thermal ALD of PtSi on Si-terminated PtSi(011) (axes b < a < c) from Pt(CH3)3Cp, then SiH3CH3 (doses: 10 Pa for 2 s then 100 Pa for 10 s, with 5 s purges) was studied in a mean-field microkinetic model on r2SCAN+rVV10//rev-vdW-DF2 (worse than guessing on published processes) (remark: this model missed its lab check; the model has no sink for the precursor's carbon, so any that stays limits growth; saturation is unsure, as dense layers rebuild the surface; no growth of PtSi, with solid C favoured; that may be false, as this functional puts deposition too far uphill), where its net Pt growth per cycle (200 °C) equals 0.00 atoms/nm² and its net Si growth per cycle (200 °C) equals 0.00 atoms/nm².